formula	space group	system	measured	theory	remark	result
Mg2NiS4	Imma	-	-	SCAN	doubtful: it includes the strain energy of another functional's geometry	energy of formation -0.9 eV per atom
Ni9PdSn2	P4/mmm	-	-	DFT-PBEsol	-	density 9.955 g/cm³; mean distance to the nearest neighbour 2.559 Å; lattice constant a 3.661 Å; lattice constant c 10.86 Å; mean distance from the Pd site to its 12 nearest neighbours 2.549 Å
CrFeH	Pmma	-	-	LAK	-	calculated band gap 0.0 eV
CuTiO3	P-1	-	-	DFT-r2SCAN	-	largest spin moment on one atom 0.633 μB
Cu3Au-type ZrIr3	-	-	-	DFT-r2SCAN	-	density of states within about 0.2 eV of the Fermi level 0.658 states/eV per atom; mean Fermi velocity 5.239 10⁵ m/s; shear modulus (Hill average) 164.4 GPa; Young's modulus (Hill average) 415.0 GPa; elastic constant C11 440.1 GPa; elastic constant C12 216.3 GPa
SrMgSi	Pnma	+1% uniaxial strain along [100]	-	revM11	-	calculated smallest direct gap 4.341 eV
ε-bismuth(III) oxide	-	-1% uniaxial strain along [100]	unstrained Bi2O3 (P21/c): refractive index = 2.45 (at 589 nm)	DFT-HSE06	-	onset of strong absorption (10 per μm) 4.123 eV; reflectance at 589 nm 15.97 %; refractive index at 589 nm 2.331; extinction coefficient at 589 nm 0.000; refractive index at 193 nm 2.461; extinction coefficient at 193 nm 1.523
Li2MnSnS4	Pc	-	-	DFT-r2SCAN	-	net moment 0.6 μB per atom